Calculated properties

## CsYZnTe3 (Cmcm)
r2SCAN meta-GGA results
lattice thermal conductivity along the a axis at 300 K from the Boltzmann transport equation with r2SCAN: 1.54 W m⁻¹ K⁻¹
b-axis lattice thermal conductivity at 300 K from the Boltzmann transport equation with r2SCAN: 0.40 W m⁻¹ K⁻¹
κ_L along c at 300 K (r2SCAN-BTE): 0.95 W m⁻¹ K⁻¹
phonon mean free path at 50% cumulative lattice thermal conductivity at 300 K (BTE, r2SCAN): 9.1 nm
mean κ_lat at 300 K with no phonon–isotope scattering (r2SCAN phonon BTE): 0.97 W m⁻¹ K⁻¹
four-phonon contribution to the total scattering rate of heat-carrying phonons at 300 K (BTE, r2SCAN): 14.6 %

## Fe2SnS4 (Pnma)
r2SCAN meta-GGA results
remark: without scattering by spins
lattice thermal conductivity along the a axis at 300 K from the Boltzmann transport equation with r2SCAN: 0.78 W m⁻¹ K⁻¹
b-axis lattice thermal conductivity at 300 K from the Boltzmann transport equation with r2SCAN: 1.07 W m⁻¹ K⁻¹
κ_L along c at 300 K (r2SCAN-BTE): 1.19 W m⁻¹ K⁻¹
mean κ_lat at 300 K with no phonon–isotope scattering (r2SCAN phonon BTE): 1.02 W m⁻¹ K⁻¹
largest principal value of the r2SCAN BTE lattice thermal conductivity tensor at 300 K: 1.19 W m⁻¹ K⁻¹

## AgZnGaPo3 (Cm)
r²SCAN+rVV10 results
remark: without scattering by electrons; metallic, and in good metals electrons carry most of the heat; the lattice part leaves out scattering by electrons, so may be too high
lattice thermal conductivity along the a axis at 300 K from the Boltzmann transport equation with r2SCAN: 0.81 W m⁻¹ K⁻¹
b-axis lattice thermal conductivity at 300 K from the Boltzmann transport equation with r2SCAN: 1.14 W m⁻¹ K⁻¹
κ_L along c at 300 K (r2SCAN-BTE): 0.85 W m⁻¹ K⁻¹
mean κ_lat at 300 K with no phonon–isotope scattering (r2SCAN phonon BTE): 0.94 W m⁻¹ K⁻¹
largest principal value of the r2SCAN BTE lattice thermal conductivity tensor at 300 K: 1.14 W m⁻¹ K⁻¹

## double perovskite Gd2ZnTiO6
r2SCAN meta-GGA results
remark: without scattering by spins
lattice thermal conductivity along the a axis at 300 K from the Boltzmann transport equation with r2SCAN: 3.62 W m⁻¹ K⁻¹
b-axis lattice thermal conductivity at 300 K from the Boltzmann transport equation with r2SCAN: 3.26 W m⁻¹ K⁻¹
κ_L along c at 300 K (r2SCAN-BTE): 3.73 W m⁻¹ K⁻¹
mean κ_lat at 300 K with no phonon–isotope scattering (r2SCAN phonon BTE): 3.60 W m⁻¹ K⁻¹
largest principal value of the r2SCAN BTE lattice thermal conductivity tensor at 300 K: 3.88 W m⁻¹ K⁻¹

## BaMgO2 (P3121)
r2SCAN meta-GGA results
lattice thermal conductivity along the a axis at 300 K from the Boltzmann transport equation with r2SCAN: 4.19 W m⁻¹ K⁻¹
b-axis lattice thermal conductivity at 300 K from the Boltzmann transport equation with r2SCAN: 4.19 W m⁻¹ K⁻¹
κ_L along c at 300 K (r2SCAN-BTE): 4.40 W m⁻¹ K⁻¹
phonon mean free path at 50% cumulative lattice thermal conductivity at 300 K (BTE, r2SCAN): 68.4 nm
mean κ_lat at 300 K with no phonon–isotope scattering (r2SCAN phonon BTE): 4.28 W m⁻¹ K⁻¹
four-phonon contribution to the total scattering rate of heat-carrying phonons at 300 K (BTE, r2SCAN): 7.1 %

## CaBiO3 (R3)
r2SCAN meta-GGA results
lattice thermal conductivity along the a axis at 300 K from the Boltzmann transport equation with r2SCAN: 3.81 W m⁻¹ K⁻¹
b-axis lattice thermal conductivity at 300 K from the Boltzmann transport equation with r2SCAN: 3.81 W m⁻¹ K⁻¹
κ_L along c at 300 K (r2SCAN-BTE): 3.31 W m⁻¹ K⁻¹
phonon mean free path at 50% cumulative lattice thermal conductivity at 300 K (BTE, r2SCAN): 54.0 nm
mean κ_lat at 300 K with no phonon–isotope scattering (r2SCAN phonon BTE): 3.65 W m⁻¹ K⁻¹
four-phonon contribution to the total scattering rate of heat-carrying phonons at 300 K (BTE, r2SCAN): 7.0 %

## Ag2FeSnS4 (I-42m)
r2SCAN meta-GGA results
remark: without scattering by spins
lattice thermal conductivity along the a axis at 300 K from the Boltzmann transport equation with r2SCAN: 1.59 W m⁻¹ K⁻¹
b-axis lattice thermal conductivity at 300 K from the Boltzmann transport equation with r2SCAN: 1.59 W m⁻¹ K⁻¹
κ_L along c at 300 K (r2SCAN-BTE): 0.94 W m⁻¹ K⁻¹
mean κ_lat at 300 K with no phonon–isotope scattering (r2SCAN phonon BTE): 1.38 W m⁻¹ K⁻¹
largest principal value of the r2SCAN BTE lattice thermal conductivity tensor at 300 K: 1.59 W m⁻¹ K⁻¹

## InSiO3 (P-31m)
r2SCAN meta-GGA results
lattice thermal conductivity along the a axis at 300 K from the Boltzmann transport equation with r2SCAN: 28.91 W m⁻¹ K⁻¹
b-axis lattice thermal conductivity at 300 K from the Boltzmann transport equation with r2SCAN: 28.91 W m⁻¹ K⁻¹
κ_L along c at 300 K (r2SCAN-BTE): 19.07 W m⁻¹ K⁻¹
phonon mean free path at 50% cumulative lattice thermal conductivity at 300 K (BTE, r2SCAN): 302.1 nm
mean κ_lat at 300 K with no phonon–isotope scattering (r2SCAN phonon BTE): 25.68 W m⁻¹ K⁻¹
four-phonon contribution to the total scattering rate of heat-carrying phonons at 300 K (BTE, r2SCAN): 3.5 %

## BaLaCuTe3 (Pnma)
r²SCAN+rVV10 results
lattice thermal conductivity along the a axis at 300 K from the Boltzmann transport equation with r2SCAN: 0.93 W m⁻¹ K⁻¹
b-axis lattice thermal conductivity at 300 K from the Boltzmann transport equation with r2SCAN: 1.77 W m⁻¹ K⁻¹
κ_L along c at 300 K (r2SCAN-BTE): 0.76 W m⁻¹ K⁻¹
phonon mean free path at 50% cumulative lattice thermal conductivity at 300 K (BTE, r2SCAN): 16.1 nm
mean κ_lat at 300 K with no phonon–isotope scattering (r2SCAN phonon BTE): 1.16 W m⁻¹ K⁻¹
four-phonon contribution to the total scattering rate of heat-carrying phonons at 300 K (BTE, r2SCAN): 10.6 %

## AlSiO3 (P-31m)
r²SCAN+rVV10 results
lattice thermal conductivity along the a axis at 300 K from the Boltzmann transport equation with r2SCAN: 72.38 W m⁻¹ K⁻¹
b-axis lattice thermal conductivity at 300 K from the Boltzmann transport equation with r2SCAN: 72.38 W m⁻¹ K⁻¹
κ_L along c at 300 K (r2SCAN-BTE): 47.49 W m⁻¹ K⁻¹
phonon mean free path at 50% cumulative lattice thermal conductivity at 300 K (BTE, r2SCAN): 146.7 nm
mean κ_lat at 300 K with no phonon–isotope scattering (r2SCAN phonon BTE): 64.46 W m⁻¹ K⁻¹
four-phonon contribution to the total scattering rate of heat-carrying phonons at 300 K (BTE, r2SCAN): 1.7 %

## Ag3TaS4 (P-43m)
r2SCAN meta-GGA results
lattice thermal conductivity along the a axis at 300 K from the Boltzmann transport equation with r2SCAN: 2.11 W m⁻¹ K⁻¹
b-axis lattice thermal conductivity at 300 K from the Boltzmann transport equation with r2SCAN: 2.11 W m⁻¹ K⁻¹
κ_L along c at 300 K (r2SCAN-BTE): 2.11 W m⁻¹ K⁻¹
phonon mean free path at 50% cumulative lattice thermal conductivity at 300 K (BTE, r2SCAN): 80.4 nm
mean κ_lat at 300 K with no phonon–isotope scattering (r2SCAN phonon BTE): 2.12 W m⁻¹ K⁻¹
four-phonon contribution to the total scattering rate of heat-carrying phonons at 300 K (BTE, r2SCAN): 37.1 %

## HgCd5O6 (C2/m)
r2SCAN meta-GGA results
remark: without scattering by electrons
lattice thermal conductivity along the a axis at 300 K from the Boltzmann transport equation with r2SCAN: 4.12 W m⁻¹ K⁻¹
b-axis lattice thermal conductivity at 300 K from the Boltzmann transport equation with r2SCAN: 3.93 W m⁻¹ K⁻¹
κ_L along c at 300 K (r2SCAN-BTE): 4.00 W m⁻¹ K⁻¹
mean κ_lat at 300 K with no phonon–isotope scattering (r2SCAN phonon BTE): 4.05 W m⁻¹ K⁻¹
largest principal value of the r2SCAN BTE lattice thermal conductivity tensor at 300 K: 4.22 W m⁻¹ K⁻¹